At the transition-state theory on r2SCAN+rVV10 level, the reaction Ge-O + CH3OH → Ge-OCH3 + H-O of one molecule with one Ge-O bond in a-GeO₂ (attack at the Ge of one GeO4 unit, 1.74 Å bond taken as typical, leaving O shared by 2 Ge with a bridging angle of 126°) (remark: not checked against measurements; a learned potential made the glass; other bonds change too; the highest of 2 saddles; no tunnelling or back reaction) shows a common logarithm of the rate per bond in s⁻¹ at sorption equilibrium with 1 bar of gas at 400 °C of -2.3 and a common logarithm of the rate per bond in s⁻¹ at sorption equilibrium with 1 bar of gas at 900 °C of 0.4.